{"formula": "W3Ni4Pt2", "sg": "C2/m", "xc": "r²SCAN", "heat of formation [eV/atom]": -0.15}
{"formula": "tetragonal Pd2Y2O5", "sg": "P4_2/m", "xc": "r²SCAN", "heat of formation [eV/atom]": -2.41}
{"formula": "cubic Mg27Te16Se7S4", "sg": "F-43m", "xc": "r²SCAN+rVV10", "heat of formation [eV/atom]": -1.19}
{"formula": "orthorhombic AlRh2Nd2", "sg": "Immm", "xc": "r²SCAN", "heat of formation [eV/atom]": -0.83}
{"formula": "Dy2O3", "sg": "R-3c", "observed": "Dy2O3 (cubic, Ia-3): formation enthalpy -1865.2 kJ/mol (298 K)", "xc": "r²SCAN", "heat of formation [eV/atom]": -3.86}
{"formula": "BiSn5Se6", "sg": "P21/m", "xc": "optB86b-vdW", "heat of formation [eV/atom]": -0.41}
{"formula": "trigonal Zr7Te12", "sg": "P3m1", "xc": "r²SCAN", "heat of formation [eV/atom]": -1.04}
{"formula": "Ca6TaO8", "sg": "Fm-3m", "xc": "r²SCAN", "heat of formation [eV/atom]": -3.15}
{"formula": "tetragonal ZrHfGe2SbTe", "sg": "P4/nmm", "xc": "r²SCAN+rVV10", "heat of formation [eV/atom]": -0.73}
{"formula": "tetragonal Zn6Pd4Rh4Te", "sg": "P4mm", "xc": "r²SCAN", "heat of formation [eV/atom]": -0.47}
{"formula": "Bi9Sn8Te9", "sg": "C2/m", "xc": "r²SCAN+rVV10", "heat of formation [eV/atom]": -0.16}
{"formula": "Li6SrHf2Zr2N8", "sg": "R-3m", "xc": "r²SCAN", "heat of formation [eV/atom]": -1.39}
{"formula": "orthorhombic NbZr2C3", "sg": "Immm", "xc": "r²SCAN", "heat of formation [eV/atom]": -0.89}
{"formula": "Sc15As8", "sg": "P-4m2", "xc": "r²SCAN", "heat of formation [eV/atom]": -1.15}
{"formula": "Ca2Sn", "sg": "P-62m", "xc": "r²SCAN+rVV10", "heat of formation [eV/atom]": -0.75}
{"formula": "BaZr27Bi18N18", "sg": "P3m1", "xc": "r²SCAN", "heat of formation [eV/atom]": -1.19}
{"formula": "CsCu3Co4Mn2O12", "sg": "C2/m", "xc": "r²SCAN+U", "heat of formation [eV/atom]": -1.39}
{"formula": "Hf2Ho2O7 pyrochlore", "xc": "r²SCAN", "heat of formation [eV/atom]": -3.85}
{"formula": "monoclinic Ru2ScHo2Si3", "sg": "C2/m", "xc": "r²SCAN", "heat of formation [eV/atom]": -0.93}
{"formula": "hexagonal Ta2MgB6", "sg": "P6/mmm", "xc": "r²SCAN", "heat of formation [eV/atom]": -0.57}
{"formula": "triclinic V5S9", "sg": "P-1", "xc": "r²SCAN", "heat of formation [eV/atom]": -1.10}
{"formula": "monoclinic MgNa2GeO4", "sg": "Pc", "xc": "r²SCAN", "heat of formation [eV/atom]": -2.21}
{"formula": "cubic NiFeSb6", "sg": "Pn-3", "xc": "r²SCAN", "heat of formation [eV/atom]": -0.08}
{"formula": "cubic W3Sn2Cs2O12", "sg": "P2_13", "xc": "r²SCAN", "heat of formation [eV/atom]": -2.13}